DFT results

ferroelectric orthorhombic (Pca2_1) Hf0.5Zr0.5O2(111) sandwiched between short-circuited Pt(111) electrodes, 6 cation planes thick, ordered alloy, fcc Pt strained to fit the film, abrupt single-domain model, polarization counted from cubic fluorite, with Si in place of all the outermost cations at its top interface, polarized away from the top interface, at the interface that the polarization points toward by r2SCAN+rVV10 (remark: not checked against measurements; an electrode reconstructed; the film became distorted at an interface) → number of contacts per unit area between film O and electrode Pt atoms 6.6 per nm², shortest O(film)–Pt(electrode) distance 2.06 Å, average length of interfacial contacts between O atoms of the film and Pt atoms of the electrode 2.13 Å, number of contacts per unit area between film Zr and electrode Pt atoms 13.3 per nm², shortest Zr(film)–Pt(electrode) distance 2.89 Å, average length of interfacial contacts between Zr atoms of the film and Pt atoms of the electrode 3.29 Å